Computed values

Q: What does BEEF-vdW give for rhombohedral Ti3AlC in R-3m, rhombohedral?
A: The density of states within about 0.4 eV of the Fermi level is 0.711 states/eV per atom.

Q: What does DFT (LDA) give for neutral antisite palladium on the titanium sublattice (6-fold site) in monoclinic Ti10PdSb5 in C2, monoclinic (32 atoms/cell)?
A: The density of states within about 0.4 eV of the Fermi level is 1.065 states/eV per atom.

Task: estimate the rev-vdW-DF2 result for Pd substituting for Pt (site 3 of 3) in RhPt5 in P4/mmm (1 in 45).
Answer: density of states within about 0.4 eV of the Fermi level 1.518 states/eV per atom

Q: What does DFT-PBEsol give for Ti3Rh2Pt2 in C2/m?
A: The density of states within about 0.4 eV of the Fermi level is 0.831 states/eV per atom.

Task: estimate the DFT-PBEsol result for rhombohedral Hf2GeSb in R3m, rhombohedral.
Answer: density of states within about 0.4 eV of the Fermi level 0.512 states/eV per atom

Task: estimate the r2SCAN+rVV10 result for B2 VRu.
Answer: density of states within about 0.4 eV of the Fermi level 1.551 states/eV per atom

Task: estimate the DFT-PBEsol result for cubic BaBi3 in Pm-3m, cubic (remark: doubtful).
Answer: density of states within about 0.4 eV of the Fermi level 0.541 states/eV per atom

Task: estimate the DFT-PBEsol result for HfCrPt6 in P4/mmm.
Answer: density of states within about 0.4 eV of the Fermi level 0.860 states/eV per atom, spin polarisation near the Fermi level 54.11 % and largest spin moment on one atom 2.976 μB

Q: What does SOGGA give for iron at the nickel position (site 3 of 3) in hexagonal ScNi7 in P-6m2, hexagonal (substitution level 1/21)?
A: The density of states within about 0.4 eV of the Fermi level is 1.271 states/eV per atom, the spin polarisation near the Fermi level is -38.19 %, the net spin moment of the cell is 9.305 μB and the largest spin moment on one atom is 2.681 μB.

Q: What does DFT-PBEsol give for monoclinic ordered Sr0.5Ca1.5YO3 in Cm, monoclinic?
A: The density of states within about 0.4 eV of the Fermi level is 0.191 states/eV per atom and the energy of mixing from Ca2YO3 and Sr2YO3 in the P-3m1 structure is 11.49 meV/atom.

Q: What does HSEsol give for a neutral Pd vacancy (site 1 of 4) in MgTi2Pd9 in P4/mmm (48-atom cell)?
A: The density of states within about 0.4 eV of the Fermi level is 0.331 states/eV per atom.

Q: What does SCAN+rVV10 give for Ta substituting for Hf in HfZrV4 in F-43m (1 in 4)?
A: The density of states within about 0.4 eV of the Fermi level is 1.758 states/eV per atom.

Q: What does hybrid DFT (HSE06) give for orthorhombic La2Ir3ZnGe4 in C222, orthorhombic?
A: The density of states within about 0.4 eV of the Fermi level is 0.461 states/eV per atom.

Task: estimate the r2SCAN+rVV10 result for platinum at the iridium position in monoclinic Ir2Ni8Zn in C2/m, monoclinic (substitution level 1/6).
Answer: density of states within about 0.4 eV of the Fermi level 1.470 states/eV per atom

Q: What does DFT-PBEsol give for tetragonal ordered Mg0.5Zn0.5Ga3 in P4/mmm, tetragonal?
A: The density of states within about 0.4 eV of the Fermi level is 0.370 states/eV per atom.

Task: estimate the DFT-PBEsol result for copper on a lattice site in fcc Ru (substitution level 1/27).
Answer: density of states within about 0.4 eV of the Fermi level 0.994 states/eV per atom

Task: estimate the GAM result for rhombohedral FeCo2 in R3m, rhombohedral.
Answer: density of states within about 0.4 eV of the Fermi level 1.006 states/eV per atom, spin polarisation near the Fermi level -75.44 % and largest spin moment on one atom 2.956 μB

Q: What does hybrid DFT (HSE06) give for cubic Mg6Bi2N in Fm-3m, cubic (remark: doubtful)?
A: The density of states within about 0.4 eV of the Fermi level is 0.299 states/eV per atom.

Task: estimate the DFT-PBEsol result for tin at the iron position in fct FePt (substitution level 1/16).
Answer: density of states within about 0.4 eV of the Fermi level 0.743 states/eV per atom, spin polarisation near the Fermi level -37.36 %, net spin moment of the cell 48.31 μB and largest spin moment on one atom 2.941 μB

Q: What does DFT-PBEsol give for Sb4P3Se in Pm?
A: The density of states within about 0.4 eV of the Fermi level is 0.372 states/eV per atom.

Q: What does hybrid DFT (HSE06) give for orthorhombic LiNb4O6 in Pmmm, orthorhombic?
A: The density of states within about 0.4 eV of the Fermi level is 0.189 states/eV per atom.

Q: What does rVV10 give for S substituting for Te (site 1 of 4) in HfZrTa2Te8 in P-3m1 (1 in 24)?
A: The density of states within about 0.4 eV of the Fermi level is 0.528 states/eV per atom.

Task: estimate the DFT (LDA) result for phosphorus at the sulfur position in orthorhombic Zr3S in Cmcm, orthorhombic (substitution level 1/6).
Answer: density of states within about 0.4 eV of the Fermi level 0.766 states/eV per atom

Q: What does DFT-PBEsol give for silicon at the tin position in monoclinic Ag2Sn in C2/m, monoclinic (substitution level 1/12)?
A: The density of states within about 0.4 eV of the Fermi level is 0.324 states/eV per atom.